Crystal  Symmetry  Case  Functional  Remark  Result
monoclinic ZnGaInO₄  P2/m  complex formed by the F interstitial and a Mg dopant on a Zn site, Ga and Zn ordered in rows, charge 0, spin 1/2, about C1 symmetry, nucleus: Ga with 4 O at 1.81 to 1.86 Å, 1.81 Å from the atom with the most spin  PBEsol on HSE06 geometries  a lower, rearranged state exists; the isotropic part lacks core polarization  Fermi contact term for ⁶⁹Ga -63.6 MHz; anisotropic part (A∥ − a_iso)/2 of the ⁶⁹Ga hyperfine interaction 0.07 MHz
dissociation step *CHCC → *CHC + *C on the (101̄1) facet of Ru  -  -  harmonic transition-state theory on optB88-vdW//rev-vdW-DF2  the same calculation in rev-vdW-DF2 missed its lab check on barriers  log10 of the forward rate coefficient in s⁻¹ at 200 °C 2.4; log10 of the forward rate coefficient in s⁻¹ at 300 °C 4.3; log10 of the forward rate coefficient in s⁻¹ at 400 °C 5.6; log10 of the reverse rate constant in s⁻¹ at 300 °C, per site at unit coverages -2.5
decomposition of adsorbed Ti(N(CH₃)₂)(NH₂) to adsorbed Ti(NH₂) and N(CH₃)₂ species on the N/Ti-terminated (100) surface of TiN  -  -  RPBE//rev-vdW-DF2  -  forward activation barrier from the adsorbed reactant 1.98 eV
amorphous SiO2 with 4.1 Si-CH3 per nm²  -  butanethiol adsorbed, 1.45 nm² cell  r2SCAN+rVV10  one patch of a glass that a learned potential made; the slab may have a lower form  adsorption-induced change in cell dipole moment, positive with the positive end outward -0.10 e Å; zero-point energy (ZPE) contribution to the adsorption energy 0.03 eV; harmonic entropy change of adsorption, ΔS_ads(250 °C, 1 bar) -165 J/(mol K)
reaction Mo((CH3)3CN)2(N(CH3)2)2* → Mo(CH3C(CH2)(CH3)N)((CH3)3CN)(N(CH3)2)2* + H* on Mo(110) precovered with 2.3 (CH3)3CN per nm²  -  1.75 nm² cell  r2SCAN+rVV10//rev-vdW-DF2  the same calculation in rev-vdW-DF2 missed its lab check on clean surfaces' barriers  forward activation barrier from the adsorbed reactant 0.60 eV; Ea,app (from the gas-phase reactant) -1.57 eV; transition-state energy relative to that on the clean surface, both referenced to the gas phase 2.90 eV
isolated Ru adatom on 2 ML of pseudomorphic Nb on W(110)  -  -  r2SCAN+rVV10  the added element's arrangement is assumed  d(ad–Nb), shortest, most stable site 2.40 angstrom; perpendicular height over the clean surface's highest atom, in the most favorable site 1.75 angstrom; Bader charge at the lowest-energy site -0.88 e; absolute value of the Hirshfeld-projected spin moment on the adatom, most stable site 0.00 μ_B
(2×1)-reconstructed Si(100) with each dimer capped by one OH and one H (OH groups all on the same side of the row)  -  HfCl4 adsorbed, 1.18 nm² cell  rev-vdW-DF2//r2SCAN+rVV10  not checked against measurements  molecular E_ads, negative for exothermic adsorption -1.05 eV
C diffusion along the Σ3 (111)[1-10] symmetric tilt grain boundary in fcc Rh  -  -  DFT (r2SCAN)  this method missed its lab check  interstitial C Em ∥ [11̄0] 1.38 eV; interstitial C Em ∥ [112̄] 1.38 eV
amorphous HfO2 with 6.7 OH per nm²  -  reaction [C4H10N]* + HfCl4 → Cl* + [C4H10N]HfCl3 at a full inhibitor layer of butylamine (bound by BuNH2 + OH* → C4H10N* + H2O; 4.2 per nm²), less one molecule per cell,, 1.19 nm² cell  HSE06-D3(BJ)//r2SCAN+rVV10  not checked against measurements; in the adsorbed product the ligand only bridges to the surface; one patch of a glass that a learned potential made  ΔE, separated reactants → adsorbed products -1.54 eV
(111) face of bare iridium  -  ordered monolayer of the carboxylic acid C19H38O2 (R-COOH → RCOO* + ½ H2, R = octadecyl), 3.93 molecules per nm², 1 per cell  r2SCAN+rVV10 on rev-vdW-DF2 geometries  not checked against measurements  substrate workfunction (WF) before SAM deposition 5.64 eV
a free-standing (100) film of 8 cation layers cut from tetragonal (P42/nmc) Hf0.5Zr0.5O2  -  indexed on a 3.6 × 3.6 × 5.2 Å cell, Hf and Zr in alternate planes, in-plane lattice relaxed, with areas as cut, bare  r2SCAN+rVV10  not checked against measurements; the film left that phase as it relaxed, and what it became depends on the search  layer-resolved ECoN averaged over both slab faces, cation layer 1 from the surface 5.9; layer-resolved ECoN averaged over both slab faces, cation layer 2 from the surface 6.7; layer-resolved ECoN averaged over both slab faces, cation layer 3 from the surface 6.6; layer-resolved ECoN averaged over both slab faces, cation layer 4 from the surface 6.6
gaseous CrO2HEt  -  name: ethylhydridodioxochromium  ωB97X-D3(BJ)  -  net atomic charge of chromium in the Hirshfeld scheme 0.63 e; partial charge per O atom (Hirshfeld) -0.32 e; partial charge (Hirshfeld) of the lone H on central Cr -0.07 e; ethyl ligand charge (Hirshfeld) 0.08 e
the reaction Al(C2H5)2* + RuCl2(CO)3* → Al(C2H5)2Cl* + RuCl(CO)3* on Al-terminated RuAl(100)  -  -  rev-vdW-DF2  this method puts whole depositions too far uphill  reaction energy relative to isolated adsorbed species, without coadsorbate interactions -1.32 eV
wurtzite AlN  P6₃mc  complex formed by a missing N atom and a C dopant on a N site, charge +1, spin 1/2, about Cs symmetry, nucleus: Al with 3 N at 1.90 to 1.92 Å and 1 C at 1.99 Å, 5.98 Å from the atom with the most spin  PBEsol on HSE06 geometries  -  ²⁷Al nuclear quadrupole coupling constant (NQCC) 1.83 MHz; ∫(ρ↑ − ρ↓) dV over the atom's Voronoi cell 0.021 electrons
β-Si₃N₄  P6₃/m  complex formed by a Si antisite on the N site and an Al dopant on a Si site, charge +4, Cs symmetry, local vibrational mode: the highest of 3, mostly of atoms other than the defect's Al, in a phonon gap  RPBE at r2SCAN's lattice  its lab check passed, but had no case like this  harm. freq. 795 1/cm
isolated Cu adatom at a close-packed step edge of Ag(100)  -  -  transition-state theory on r2SCAN+rVV10  this method missed its lab check on barriers  periphery-diffusion hopping rate per path along the foot of the step at 25 °C 150000 s⁻¹; periphery-diffusion hopping rate per path along the foot of the step at 100 °C 4.7e+06 s⁻¹; periphery-diffusion hopping rate per path along the foot of the step at 250 °C 2.3e+08 s⁻¹; periphery-diffusion hopping rate per path along the foot of the step at 400 °C 2.1e+09 s⁻¹